Compound; Space group; System; Theory; Remark; Result
Pd6Zn2B; Fm-3m; (111) surface, 18.3 Å film; r²SCAN; -; N(E) within ~0.2 eV of E_F 0.245 states/eV per atom
ordered Zr0.5Ti0.5As (11-20) surface; P-3m1, #164; 5.5 Å film; r²SCAN; -; N(E) within ~0.2 eV of E_F 0.524 states/eV per atom
SnLa (001) surface; Cmcm, #63; 8.8 Å film; r²SCAN; -; N(E) within ~0.2 eV of E_F 0.722 states/eV per atom
VWPd4; P4/mmm; -; r2SCAN+rVV10; -; N(E) within ~0.2 eV of E_F 0.835 states/eV per atom
AgCuZn2; I-4m2; -; SCAN+rVV10; -; "N(E) within ~0.2 eV of E_F 0.222 states/eV per atom; Fermi velocity averaged over the Fermi surface 12.48 10⁵ m/s"
RhCoNiAl3; P3m1; -; OFR2; -; "N(E) within ~0.2 eV of E_F 0.382 states/eV per atom; spin polarization near the Fermi level 19.29 %; largest on-site spin moment 0.814 μ_B"
Sr2Ni2Sn2N; C2/m; (010) surface, 10.4 Å film; GGA-PBEsol; -; N(E) within ~0.2 eV of E_F 0.527 states/eV per atom
InCu2Mg (110) surface; Fm-3m, #225; 11.1 Å film; HSE06; -; N(E) within ~0.2 eV of E_F 0.253 states/eV per atom
Mo2Nb (001) surface; I4/mmm, #139; 19.1 Å film; r²SCAN; -; N(E) within ~0.2 eV of E_F 1.008 states/eV per atom
europium dicarbide (EuC2); I4/mmm, #139; (100) facet, 5.7 Å film; GGA-PBEsol; -; "N(E) within ~0.2 eV of E_F 1.867 states/eV per atom; spin polarization near the Fermi level 91.62 %; largest on-site spin moment 6.619 μ_B"
PtIrSi; F-43m, #216; -; vdW-DF; -; "N(E) within ~0.2 eV of E_F 0.304 states/eV per atom; Fermi velocity averaged over the Fermi surface 10.27 10⁵ m/s"
GaInYLa (110) surface; P4mm, #99; 10.4 Å film; r2SCAN+SOC; -; N(E) within ~0.2 eV of E_F 0.802 states/eV per atom
Ni2CaP4 (010) surface; Fddd, #70; 4.6 Å film; optPBE-vdW; doubtful; N(E) within ~0.2 eV of E_F 0.472 states/eV per atom
Ni6Sc2Si; P-3m1, #164; -; HSE06; -; N(E) within ~0.2 eV of E_F 0.338 states/eV per atom
AgBa2; P-3m1, #164; -; r²SCAN; -; N(E) within ~0.2 eV of E_F 1.057 states/eV per atom
Al3Co4Ta; I4/mmm, #139; -; HSE06; -; "N(E) within ~0.2 eV of E_F 0.242 states/eV per atom; spin polarization near the Fermi level -9.35 %; largest on-site spin moment 1.013 μ_B"
Mo3V3Sb2 (10-10) surface; R32, #155; 8.1 Å film; LDA; -; N(E) within ~0.2 eV of E_F 0.918 states/eV per atom
Ga2AgSc2; P4/mbm, #127; -; LDA; -; N(E) within ~0.2 eV of E_F 0.681 states/eV per atom
Hf4VN4; I4/m; (110) surface, 4.9 Å film; GGA-PBEsol; -; N(E) within ~0.2 eV of E_F 0.808 states/eV per atom
Au3Sc (100) surface; Pmmn, #59; 7.2 Å film; HSE06; -; N(E) within ~0.2 eV of E_F 0.262 states/eV per atom
Al2AgTi (100) surface; I-4m2, #119; 7.8 Å film; HSE12; -; N(E) within ~0.2 eV of E_F 0.535 states/eV per atom
CuPd2Mg; -; thin film exposing the (110) face, about 11 Å thick, with Al for the outermost Cu; vdW-DF; -; N(E) within ~0.2 eV of E_F 0.370 states/eV per atom
ZnNiY2 (110) surface; P4/mmm, #123; 4.8 Å film; r²SCAN; -; N(E) within ~0.2 eV of E_F 0.796 states/eV per atom
CoTi2 (110) surface; I4/mmm, #139; 10.4 Å film; r²SCAN; -; "N(E) within ~0.2 eV of E_F 0.790 states/eV per atom; spin polarization near the Fermi level 13.65 %; largest on-site spin moment 1.162 μ_B"
LaIr2Al2; -; (100) film, about 8 Å thick (on the ordered crystal's own axes), with In for the outermost Al; WC; -; N(E) within ~0.2 eV of E_F 0.477 states/eV per atom
Au4RhY5 (110) surface; P4/mmm, #123; 10.0 Å film; vdW-DF; doubtful; N(E) within ~0.2 eV of E_F 0.741 states/eV per atom
Mn2HfP2; -; thin film exposing the (100) face, about 8 Å thick (on the ordered crystal's own axes), with Fe for the outermost Mn; GGA-PBEsol; -; "N(E) within ~0.2 eV of E_F 0.773 states/eV per atom; spin polarization near the Fermi level -9.19 %; largest on-site spin moment 0.415 μ_B"
SrNbO3; Pnma; (100) surface, 11.3 Å film; r²SCAN; -; N(E) within ~0.2 eV of E_F 0.407 states/eV per atom
Ca2Ir2Ni; Immm; (100) surface, 10.8 Å film; WC; doubtful; N(E) within ~0.2 eV of E_F 0.807 states/eV per atom
Al6NiRh3 (11-20) surface; P3m1, #156; 8.2 Å film; HSE06; doubtful; N(E) within ~0.2 eV of E_F 0.403 states/eV per atom
Mo3Ti2; R-3m, #166; -; GGA-PBEsol; -; N(E) within ~0.2 eV of E_F 0.959 states/eV per atom
Ga4Ni2CoCa (11-20) surface; R-3m, #166; 8.0 Å film; HSE06; -; N(E) within ~0.2 eV of E_F 0.381 states/eV per atom